Task: estimate the DFT-PBEsol result for monoclinic Si$_4$Sn$_3$Ge (Pm, no. 6).
Answer: modulus of rigidity (Hill average) 37.31 GPa, aggregate Young's modulus Y (VRH) 92.57 GPa, Γ-point frequency of the computational cell's topmost phonon branch 444.6 cm^-1 and E$_{mix}$ (ref. SiGe and SiSn, both Pm) -5.341 meV atom⁻¹

Q: What does MACE-MPA-0 (machine-learned potential) give for rhombohedral AlGa$_3$O$_6$ (R3, no. 146)?
A: The modulus of rigidity (Hill average) is 100.4 GPa, the aggregate Young's modulus Y (VRH) is 259.9 GPa, the elastic stiffness coefficient c$_{11}$ is 381.3 GPa, the elastic stiffness coefficient c$_{12}$ is 166.1 GPa, the elastic stiffness coefficient c$_{13}$ is 119.6 GPa and the elastic stiffness coefficient c$_{33}$ is 334.9 GPa.

Task: estimate the MACE-MPA-0 (machine-learned potential) result for hexagonal AlAu$_2$Mg (P6$_3$/mmc, no. 194).
Answer: modulus of rigidity (Hill average) 35.32 GPa, aggregate Young's modulus Y (VRH) 94.68 GPa, elastic stiffness coefficient c$_{11}$ 161.2 GPa, elastic stiffness coefficient c$_{12}$ 77.15 GPa, elastic stiffness coefficient c$_{13}$ 71.65 GPa and elastic stiffness coefficient c$_{33}$ 131.8 GPa

Task: estimate the MACE-MPA-0 (machine-learned potential) result for monoclinic TiZrSi$_2$ (P2$_1$/m, no. 11).
Answer: modulus of rigidity (Hill average) 93.91 GPa and aggregate Young's modulus Y (VRH) 233.0 GPa

Q: What does PET-OMat-S+D3(BJ) (machine-learned potential) give for tetragonal SnGeS$_4$ (I4$_1$/a, no. 88)?
A: The modulus of rigidity (Hill average) is 17.41 GPa, the aggregate Young's modulus Y (VRH) is 44.50 GPa, the Γ-point frequency of the computational cell's topmost phonon branch is 423.3 cm^-1, the E$_{mix}$ (ref. GeS$_2$ and SnS$_2$, both P42/nmc) is -1.183 meV atom⁻¹ and the ν$_H$ is 0.278.

Q: What does DFT-PBE give for In2AlGaO6 (Cm)?
A: The modulus of rigidity (Hill average) is 59.34 GPa, the aggregate Young's modulus Y (VRH) is 155.5 GPa, the Γ-point frequency of the computational cell's topmost phonon branch is 730.3 cm^-1, the E$_{mix}$ (ref. InAlO$_3$ and InGaO$_3$, both C2/m) is 4.52 meV atom⁻¹, the ν$_H$ is 0.310 and the v$_L$ (polycrystal) is 6.202 km/s.

Q: What does DFT-PBE give for In3Ga2P2As3 (R3m)?
A: The modulus of rigidity (Hill average) is 29.67 GPa, the aggregate Young's modulus Y (VRH) is 75.61 GPa, the elastic stiffness coefficient c$_{11}$ is 97.73 GPa, the elastic stiffness coefficient c$_{12}$ is 37.87 GPa, the elastic stiffness coefficient c$_{13}$ is 29.41 GPa and the elastic stiffness coefficient c$_{33}$ is 113.4 GPa.

Q: What does SevenNet-0 (machine-learned potential) give for tetragonal In$_8$Cu$_2$AuAg (P422, no. 89)?
A: The modulus of rigidity (Hill average) is 3.36 GPa, the aggregate Young's modulus Y (VRH) is 9.88 GPa, the Γ-point frequency of the computational cell's topmost phonon branch is 154.2 cm^-1, the E$_{mix}$ (ref. AgCuIn$_4$ and AuCuIn$_4$, both I422) is -2.619 meV atom⁻¹ and the ν$_H$ is 0.468.

Task: estimate the MACE-MPA-0 (machine-learned potential) result for CuAg3O2 (R-3m).
Answer: modulus of rigidity (Hill average) 1.86 GPa, aggregate Young's modulus Y (VRH) 5.53 GPa, Γ-point frequency of the computational cell's topmost phonon branch 580.9 cm^-1, E$_{mix}$ (ref. Cu$_2$O and Ag$_2$O, both Pn-3m) -11.85 meV atom⁻¹ and ν$_H$ 0.486

Task: estimate the PET-OMat-S (machine-learned potential) result for MnHgTe2 (R3m) (remark: not the ground state).
Answer: modulus of rigidity (Hill average) 12.45 GPa, aggregate Young's modulus Y (VRH) 33.39 GPa, elastic stiffness coefficient c$_{11}$ 56.05 GPa, elastic stiffness coefficient c$_{12}$ 27.41 GPa, elastic stiffness coefficient c$_{13}$ 22.90 GPa and elastic stiffness coefficient c$_{33}$ 56.14 GPa

Task: estimate the PET-OMat-S (machine-learned potential) result for orthorhombic AlGaAsSb (Pmm2, no. 25).
Answer: modulus of rigidity (Hill average) 33.08 GPa and aggregate Young's modulus Y (VRH) 82.23 GPa

Task: estimate the DFT (LDA) result for cubic SnZrSr$_2$O$_6$ (Fm-3m, no. 225).
Answer: modulus of rigidity (Hill average) 95.99 GPa, aggregate Young's modulus Y (VRH) 243.5 GPa, elastic stiffness coefficient c$_{11}$ 347.4 GPa, elastic stiffness coefficient c$_{12}$ 89.07 GPa, elastic stiffness coefficient c$_{44}$ 78.58 GPa and ν$_H$ 0.268

Q: What does DFT (LDA) give for tetragonal Cd$_2$Cs$_2$I$_5$Br (I4/mmm, no. 139)?
A: The modulus of rigidity (Hill average) is 12.19 GPa, the aggregate Young's modulus Y (VRH) is 31.80 GPa, the Γ-point frequency of the computational cell's topmost phonon branch is 151.6 cm^-1, the ν$_H$ is 0.305, the v$_L$ (polycrystal) is 2.892 km/s and the S-wave velocity of the polycrystalline material is 1.533 km/s.

Q: What does PET-OMat-S (machine-learned potential) give for InGaNAs (P3m1)?
A: The modulus of rigidity (Hill average) is 14.66 GPa, the aggregate Young's modulus Y (VRH) is 40.97 GPa, the elastic stiffness coefficient c$_{11}$ is 67.94 GPa, the elastic stiffness coefficient c$_{12}$ is 57.65 GPa, the elastic stiffness coefficient c$_{13}$ is 58.28 GPa and the elastic stiffness coefficient c$_{33}$ is 151.5 GPa.

Q: What does PET-OMAD-S (machine-learned potential) give for tetragonal Zr$_2$Hf$_2$Si$_4$Se$_3$S (I4mm, no. 107)?
A: The modulus of rigidity (Hill average) is 75.97 GPa, the aggregate Young's modulus Y (VRH) is 187.3 GPa, the Γ-point frequency of the computational cell's topmost phonon branch is 369.6 cm^-1, the E$_{mix}$ (ref. HfZrSi$_2$S$_2$ and HfZrSi$_2$Se$_2$, both P4mm) is 8.387 meV atom⁻¹, the ν$_H$ is 0.233 and the v$_L$ (polycrystal) is 5.465 km/s.

Task: estimate the SevenNet-l3i5 (machine-learned potential) result for monoclinic AlGaInN$_3$ (P2$_1$, no. 4).
Answer: modulus of rigidity (Hill average) 80.16 GPa, aggregate Young's modulus Y (VRH) 205.8 GPa, ν$_H$ 0.284, empirically predicted hardness H$_V$ 12.10 GPa, v$_L$ (polycrystal) 6.905 km/s and S-wave velocity of the polycrystalline material 3.792 km/s

Task: estimate the PET-MAD-S 1.6 (machine-learned potential) result for rhombohedral AlGaPSb (R3m, no. 160).
Answer: modulus of rigidity (Hill average) 33.42 GPa, aggregate Young's modulus Y (VRH) 85.08 GPa, elastic stiffness coefficient c$_{11}$ 111.5 GPa, elastic stiffness coefficient c$_{12}$ 41.01 GPa, elastic stiffness coefficient c$_{13}$ 31.56 GPa and elastic stiffness coefficient c$_{33}$ 131.5 GPa

Q: What does DFT-PBE give for monoclinic Ca$_2$SrBaF$_8$ (P2/m, no. 10)?
A: The modulus of rigidity (Hill average) is 31.40 GPa, the aggregate Young's modulus Y (VRH) is 82.72 GPa, the Γ-point frequency of the computational cell's topmost phonon branch is 356.1 cm^-1, the E$_{mix}$ (ref. BaCaF$_4$ and SrCaF$_4$, both R-3m) is 5.080 meV atom⁻¹, the ν$_H$ is 0.317 and the v$_L$ (polycrystal) is 5.455 km/s.

Task: estimate the MACE-MPA-0 (machine-learned potential) result for ScAlIn2O6 (R3).
Answer: modulus of rigidity (Hill average) 77.34 GPa, aggregate Young's modulus Y (VRH) 201.4 GPa, elastic stiffness coefficient c$_{11}$ 300.1 GPa, elastic stiffness coefficient c$_{12}$ 145.1 GPa, elastic stiffness coefficient c$_{13}$ 102.0 GPa and elastic stiffness coefficient c$_{33}$ 247.0 GPa

Task: estimate the PET-OMAD-S (machine-learned potential) result for TiMoAl6 (C2/m).
Answer: modulus of rigidity (Hill average) 80.03 GPa, aggregate Young's modulus Y (VRH) 197.0 GPa, ν$_H$ 0.231, v$_L$ (polycrystal) 7.374 km/s, S-wave velocity of the polycrystalline material 4.363 km/s and elastic-constant Debye temperature T$_D$ 582.2 K

Task: estimate the Stillinger-Weber (force field) result for monoclinic ZnCd$_4$Se$_4$S (Cm, no. 8).
Answer: modulus of rigidity (Hill average) 32.92 GPa, aggregate Young's modulus Y (VRH) 83.30 GPa, Γ-point frequency of the computational cell's topmost phonon branch 411.4 cm^-1, E$_{mix}$ (ref. Cd$_4$ZnS$_5$ and Cd$_4$ZnSe$_5$, both Cm) 3.203 meV atom⁻¹, ν$_H$ 0.265 and v$_L$ (polycrystal) 4.324 km/s

Q: What does PET-OMat-S (machine-learned potential) give for monoclinic Al$_3$In$_5$As$_2$Sb$_6$ (Pm, no. 6)?
A: The modulus of rigidity (Hill average) is 22.81 GPa, the aggregate Young's modulus Y (VRH) is 58.18 GPa, the ν$_H$ is 0.275, the empirically predicted hardness H$_V$ is 3.444 GPa, the v$_L$ (polycrystal) is 3.853 km/s and the S-wave velocity of the polycrystalline material is 2.146 km/s.

Q: What does PET-MAD-S 1.6 (machine-learned potential) give for trigonal AlGa$_2$In$_3$P$_6$ (P3m1, no. 156)?
A: The modulus of rigidity (Hill average) is 37.94 GPa, the aggregate Young's modulus Y (VRH) is 96.60 GPa, the elastic stiffness coefficient c$_{11}$ is 127.1 GPa, the elastic stiffness coefficient c$_{12}$ is 45.77 GPa, the elastic stiffness coefficient c$_{13}$ is 37.02 GPa and the elastic stiffness coefficient c$_{33}$ is 144.7 GPa.

Task: estimate the PBE+D3 result for cubic Cd$_4$Se$_3$S (P-43m, no. 215).
Answer: modulus of rigidity (Hill average) 14.08 GPa, aggregate Young's modulus Y (VRH) 38.77 GPa, E$_{mix}$ (ref. CdSe and CdS, both F-43m) 4.083 meV atom⁻¹, ν$_H$ 0.377, v$_L$ (polycrystal) 3.654 km/s and S-wave velocity of the polycrystalline material 1.624 km/s

Q: What does SevenNet-l3i5 (machine-learned potential) give for monoclinic Pd$_3$CoV$_3$TiSi$_4$ (Pm, no. 6)?
A: The modulus of rigidity (Hill average) is 56.45 GPa, the aggregate Young's modulus Y (VRH) is 153.5 GPa, the Γ-point frequency of the computational cell's topmost phonon branch is 413.1 cm^-1, the E$_{mix}$ (ref. TiV$_3$Co$_4$Si$_4$ and TiV$_3$Pd$_4$Si$_4$, both Pm) is 16.73 meV atom⁻¹, the ν$_H$ is 0.360 and the v$_L$ (polycrystal) is 6.112 km/s.

Q: What does MACE-MPA-0 (machine-learned potential) give for orthorhombic SnMn$_2$Ti (Ama2, no. 40)?
A: The modulus of rigidity (Hill average) is 29.37 GPa and the aggregate Young's modulus Y (VRH) is 78.12 GPa.

Task: estimate the SevenNet-0+D3(BJ) (machine-learned potential) result for monoclinic Zn$_6$SeTe$_5$ (C2, no. 5).
Answer: modulus of rigidity (Hill average) 14.14 GPa, aggregate Young's modulus Y (VRH) 38.75 GPa, ν$_H$ 0.371, v$_L$ (polycrystal) 3.494 km/s, S-wave velocity of the polycrystalline material 1.584 km/s and elastic-constant Debye temperature T$_D$ 176.7 K

Task: estimate the PET-OMat-S (machine-learned potential) result for orthorhombic TiZrN (Pmn2$_1$, no. 31).
Answer: modulus of rigidity (Hill average) 106.5 GPa, aggregate Young's modulus Y (VRH) 266.4 GPa, ν$_H$ 0.251, v$_L$ (polycrystal) 7.359 km/s, S-wave velocity of the polycrystalline material 4.246 km/s and elastic-constant Debye temperature T$_D$ 577.6 K

Q: What does MACE-MPA-0 (machine-learned potential) give for Si3GeN4O2 (P1)?
A: The modulus of rigidity (Hill average) is 79.86 GPa, the aggregate Young's modulus Y (VRH) is 193.4 GPa, the E$_{mix}$ (ref. Si$_2$N$_2$O and Ge$_2$N$_2$O, both Cmc21) is 2.099 meV atom⁻¹, the ν$_H$ is 0.211, the v$_L$ (polycrystal) is 8.242 km/s and the S-wave velocity of the polycrystalline material is 4.989 km/s.

Q: What does SevenNet-0 (machine-learned potential) give for InAlO3 (Cm)?
A: The modulus of rigidity (Hill average) is 35.70 GPa, the aggregate Young's modulus Y (VRH) is 95.32 GPa, the Γ-point frequency of the computational cell's topmost phonon branch is 698.2 cm^-1, the ν$_H$ is 0.335, the v$_L$ (polycrystal) is 5.197 km/s and the S-wave velocity of the polycrystalline material is 2.589 km/s.

Q: What does PET-OMAD-S (machine-learned potential) give for TaNbW2O8 (Cmm2)?
A: The modulus of rigidity (Hill average) is 114.4 GPa, the aggregate Young's modulus Y (VRH) is 299.5 GPa, the ν$_H$ is 0.309, the v$_L$ (polycrystal) is 6.660 km/s, the S-wave velocity of the polycrystalline material is 3.502 km/s and the elastic-constant Debye temperature T$_D$ is 517.9 K.

Q: What does PET-OMAD-S (machine-learned potential) give for hexagonal WHfN$_2$ (P-6m2, no. 187)?
A: The modulus of rigidity (Hill average) is 187.4 GPa, the aggregate Young's modulus Y (VRH) is 463.1 GPa, the elastic stiffness coefficient c$_{11}$ is 559.4 GPa, the elastic stiffness coefficient c$_{12}$ is 134.0 GPa, the elastic stiffness coefficient c$_{13}$ is 165.0 GPa and the elastic stiffness coefficient c$_{33}$ is 580.2 GPa.